Computed values

When chalcopyrite CuGaTe2 (I-42d) (temperature: 300, doping: 20) is calculated with r2SCAN with spin-orbit coupling, the inertial (conductivity) effective mass at 300 K with 10²⁰ electrons/cm³ is 0.28 m₀, the n-type PF_max (300 K, τ = 10 fs) is 8.7 μW/(cm K²), the peak thermoelectric power factor (PF) for electrons along the most favorable axis at 300 K with a constant relaxation time of 10 fs is 9.3 μW/(cm K²), the p-type conductivity mass at 300 K and a doping level of 10²⁰ cm⁻³ is 0.47 m₀, the p-type PF_max (300 K, τ = 10 fs) is 5.0 μW/(cm K²) and the peak thermoelectric power factor (PF) for holes along the most favourable axis at 300 K with a constant relaxation time of 10 fs is 5.0 μW/(cm K²).

We ran DFT (r2SCAN) on L21 SnTiRu2 (temperature: 300, doping: 20) and found that its inertial (conductivity) effective mass at 300 K with 10²⁰ electrons/cm³ is 1.03 m₀, its Fermi surface complexity factor at 300 K for an electron concentration of 10²⁰ cm⁻³ is 11.0, its peak thermoelectric power factor (PF) for electrons along the most favorable axis at 300 K with a constant relaxation time of 10 fs is 48.5 μW/(cm K²), its p-type conductivity mass at 300 K and a doping level of 10²⁰ cm⁻³ is 0.23 m₀, its N_v*K* for holes (p = 10²⁰ cm⁻³, T = 300 K) is 3.0 and its peak thermoelectric power factor (PF) for holes along the most favourable axis at 300 K with a constant relaxation time of 10 fs is 6.6 μW/(cm K²).

We ran r2SCAN with spin-orbit coupling on BiMgCs (P4/nmm) (temperature: 300, doping: 20) and found that its inertial (conductivity) effective mass at 300 K with 10²⁰ electrons/cm³ is 0.31 m₀, its n-type PF_max (300 K, τ = 10 fs) is 3.8 μW/(cm K²), its peak thermoelectric power factor (PF) for electrons along the most favorable axis at 300 K with a constant relaxation time of 10 fs is 5.0 μW/(cm K²), its p-type conductivity mass at 300 K and a doping level of 10²⁰ cm⁻³ is 0.41 m₀, its p-type PF_max (300 K, τ = 10 fs) is 4.1 μW/(cm K²) and its peak thermoelectric power factor (PF) for holes along the most favourable axis at 300 K with a constant relaxation time of 10 fs is 5.9 μW/(cm K²).

When GaPdTiLi (F-43m) (temperature: 300, doping: 20) is calculated with DFT (r2SCAN), the inertial (conductivity) effective mass at 300 K with 10²⁰ electrons/cm³ is 2.37 m₀, the Fermi surface complexity factor at 300 K for an electron concentration of 10²⁰ cm⁻³ is 3.1, the peak thermoelectric power factor (PF) for electrons along the most favorable axis at 300 K with a constant relaxation time of 10 fs is 20.2 μW/(cm K²), the p-type conductivity mass at 300 K and a doping level of 10²⁰ cm⁻³ is 1.09 m₀, the N_v*K* for holes (p = 10²⁰ cm⁻³, T = 300 K) is 11.6 and the peak thermoelectric power factor (PF) for holes along the most favourable axis at 300 K with a constant relaxation time of 10 fs is 47.0 μW/(cm K²).

When Ta3Rh2IrSn3 (Imm2) (temperature: 300, doping: 20) is calculated with r2SCAN with spin-orbit coupling, the inertial (conductivity) effective mass at 300 K with 10²⁰ electrons/cm³ is 0.37 m₀, the n-type PF_max (300 K, τ = 10 fs) is 7.8 μW/(cm K²), the peak thermoelectric power factor (PF) for electrons along the most favorable axis at 300 K with a constant relaxation time of 10 fs is 7.9 μW/(cm K²), the p-type conductivity mass at 300 K and a doping level of 10²⁰ cm⁻³ is 1.38 m₀, the p-type PF_max (300 K, τ = 10 fs) is 41.8 μW/(cm K²) and the peak thermoelectric power factor (PF) for holes along the most favourable axis at 300 K with a constant relaxation time of 10 fs is 51.3 μW/(cm K²).

When SnIrZrLi (F-43m) (temperature: 300, doping: 20) is calculated with DFT (r2SCAN), the inertial (conductivity) effective mass at 300 K with 10²⁰ electrons/cm³ is 2.05 m₀, the Fermi surface complexity factor at 300 K for an electron concentration of 10²⁰ cm⁻³ is 5.3, the peak thermoelectric power factor (PF) for electrons along the most favorable axis at 300 K with a constant relaxation time of 10 fs is 41.8 μW/(cm K²), the p-type conductivity mass at 300 K and a doping level of 10²⁰ cm⁻³ is 0.76 m₀, the N_v*K* for holes (p = 10²⁰ cm⁻³, T = 300 K) is 8.9 and the peak thermoelectric power factor (PF) for holes along the most favourable axis at 300 K with a constant relaxation time of 10 fs is 34.5 μW/(cm K²).

We ran DFT (r2SCAN) on CsInBiSb (Pc) (temperature: 300, doping: 20) and found that its inertial (conductivity) effective mass at 300 K with 10²⁰ electrons/cm³ is 0.47 m₀, its Fermi surface complexity factor at 300 K for an electron concentration of 10²⁰ cm⁻³ is 1.8, its n-type PF_max (300 K, τ = 10 fs) is 6.6 μW/(cm K²), its peak thermoelectric power factor (PF) for electrons along the most favorable axis at 300 K with a constant relaxation time of 10 fs is 11.3 μW/(cm K²), its thermoelectric power factor (PF) anisotropy ratio, best/worst axis, with electron doping optimized for the best axis (T = 300 K) is 19.3 and its p-type conductivity mass at 300 K and a doping level of 10²⁰ cm⁻³ is 0.47 m₀.